Calculated properties

wurtzite ZnO (P63mc), P on O's site, charge 0, spin 1/2, about C1 symmetry, nucleus: Zn with 3 O at 1.94 to 1.97 Å and 1 P at 2.27 Å, 2.27 Å from the atom with the most spin; r2SCAN on HSE06 geometries; ⁶⁷Zn quadrupolar coupling constant C_Q: 11.0 MHz; Voronoi spin population of the atom: 0.052 electrons
GaInO4Zn (P2/m), indium vacancy (VIn), Ga and Zn ordered in rows, charge -1, spin 1, on the In site with 6 O at a mean 2.19 Å, about C2h symmetry, nucleus: Zn with 5 O at 1.96 to 2.21 Å, 2.02 Å from the atom with the most spin, mean of 2 alike; hybrid DFT (HSE06) (remark: this charge is never the stable one); ⁶⁷Zn quadrupolar coupling constant C_Q: -7.78 MHz; asymmetry parameter of the electric-field-gradient (EFG) tensor: 0.54; Voronoi spin population of the atom: 0.006 electrons; integrated s spin density inside the atomic PAW sphere: -0.004 electrons; N_p↑ − N_p↓ in the atom's PAW sphere: -0.004 electrons; d contribution to the site's PAW-sphere spin magnetisation: 0.014 electrons